DFT results

Au2Ti (space group I4/mmm), neutral vacant Au site (Va_Au), Au-rich | r²SCAN | E_f 1.50 eV
Ru2Gd2O7 (space group Fd-3m), neutral vacant Gd site (Va_Gd), Gd-rich | r²SCAN | E_f 8.58 eV
Sr6YRh(BO3)6 (space group R-3), neutral B vacancy, B-rich | r²SCAN | E_f 8.63 eV
Sc4GeTe4 (space group C2/m), neutral Sc vacancy, site 4i at 0.41 0 0.09, Sc-rich | r²SCAN+rVV10 | E_f 4.71 eV
Zn3Zr3C (space group Fd-3m), neutral vacant Zr site (Va_Zr), Zr-rich | r²SCAN | E_f 3.71 eV
wurtz-stannite CdAg2GeS4, neutral vacant Ge site (Va_Ge), Ge-rich | r²SCAN | E_f 4.27 eV
AlGaCu2O4 (space group P-3m1), neutral vacant Ga site (Va_Ga), Ga-rich | r²SCAN | E_f 5.78 eV
UCoS3 (space group Pnma), neutral vacant Co site (Va_Co), Co-rich | r²SCAN | E_f 0.67 eV
SnBaF6 (space group R-3), neutral vacant F site (Va_F), F-rich | r²SCAN | E_f 4.94 eV
Ti4InN3 (space group P6_3/mmc), neutral vacant Ti site (Va_Ti), lattice site 4e, (x, y, z) = (0, 0, 0.15), at the Ti-rich chemical potential | r²SCAN | E_f 3.14 eV
Ta2Ru3Zn (space group P4/mmm), neutral Ru vacancy, site 1c at 0.5 0.5 0, Ru-rich | r²SCAN | E_f 1.78 eV
In9Ir2Ba (space group P6/mmm), neutral vacant Ir site (Va_Ir), Ir-rich | r²SCAN | E_f 1.37 eV